First-principles data

Compound	Symmetry	Case	Theory	Remark	Result	measured
LaPdRuSn2	I-4m2	ε_[001] = +1.6%, uniaxial	GGA-PBE	-	lattice constant a 4.430 Å; lattice constant c 11.66 Å; density 8.475 g/cm³; mean distance to the nearest neighbour 2.805 Å; shortest distance from La to its first shell of neighbours 3.463 Å; longest distance from La to its first shell of neighbours 3.660 Å	-
Bi2GeSe2Te2	Imm2	-	GGA-PBEsol	-	density 7.067 g/cm³; mean distance to the nearest neighbour 2.763 Å; lattice constant a 5.844 Å; lattice constant b 6.074 Å; lattice constant c 11.97 Å; mean distance from the Bi site to its 6 nearest neighbours 3.027 Å	-
Ge2NbSi2W	Cm	+2% (001) biaxial strain	GGA-PBEsol	-	longest distance from Nb to its first shell of neighbours 2.829 Å; strain normal to the (001) plane -1.213 %	-
BN3ScY	Imm2	-	PET-OMat-S (machine-learned potential)	-	formation energy -0.84 eV per atom	-
K8O6V	Cmc21	-	PBE+U	-	lattice constant a 12.27 Å; lattice constant b 7.119 Å; lattice constant c 14.74 Å	-
SnWS4	P2/m	-	rev-vdW-DF2	-	shortest distance from S to its first shell of neighbours 2.377 Å; longest distance from S to its first shell of neighbours 2.660 Å	-
HfS2Se2Sn	-	isolated sheet, uniaxial Δa/a0 = +1.5% at fixed transverse dimensions, with a the shortest lattice vector	GGA-PBEsol	-	energy relative to the unstrained cell 1.826 meV/atom; uniaxial stress, positive in tension 1.036 N/m	-
BaCu3O12Ru4	Im-3	-	vdW-DF-C09	doubtful	formation energy -1.32 eV per atom	-
BH8NaO7	P-1	-	PBE+D3(BJ)	-	theoretical band gap 3.98 eV	-
AlCd2In3O8	R-3m	-	LDA	-	electron effective mass 0.16 electron masses	-
Al2Cu2SSe3	C2	-	PET-OMAD-S (machine-learned potential)	-	formation energy -0.65 eV per atom	-
HgS4SnZn	I-4	-	GGA-PBEsol	-	hole mass (harmonic mean over directions) 0.345 m_e	-
In2Te5	I4/m	-	PET-OMat-S (machine-learned potential)	-	lowest optical phonon at the zone centre (negative if imaginary) 47.62 cm⁻¹	-
AgAl2Cu	P2/m	-2.4% (001) biaxial strain	EAM (force field)	doubtful: it relaxed to a cell whose proportions differ from the given one's by over 8%	lowest optical phonon at the zone centre (negative if imaginary) 83.18 cm⁻¹	-
AsB2N	P-6m2	-	rev-vdW-DF2	-	electron effective mass 0.34 electron masses	-
Hf3O9Pb2Sn	P-3m1	-	GGA-PBE	doubtful: it includes the strain energy of another functional's geometry	formation energy -2.61 eV per atom	-
Pt3Sb2Zn3	Pmm2	-	r²SCAN	-	density of states within about 0.2 eV of the Fermi level 0.353 states/eV per atom	-
VZr	Pm-3m	-	PBEsol+SOC	-	density of states within about 0.4 eV of the Fermi level 1.330 states/eV per atom; largest spin moment on one atom 1.773 μB	-
Ba5Bi3	P63/mcm	-	revTPSS	doubtful	density of states within about 0.4 eV of the Fermi level 0.454 states/eV per atom	-
AgNb	Cmmm	lattice parameters set to MoAg values	GGA-PBE	-	density of states within about 0.2 eV of the Fermi level 0.696 states/eV per atom	-
CN3Ru2Ta2	P3m1	-	GGA-PBE	-	formation energy 0.03 eV per atom	-
zinc blende CSi	-	under uniaxial strain of +3% in the [110] direction, other dimensions fixed	vdW-DF-cx	-	electron effective mass 0.30 electron masses	unstrained CSi (zincblende, F-43m): electron mass = 0.31 m_e
NbPdSe6Ta	-	isolated sheet	r²SCAN	doubtful: it includes the strain energy of another functional's geometry	formation energy -0.75 eV per atom	-
Bi2FeNiO6	R3	-	PBE+U	-	magnetic moment 0.20 μB per atom	-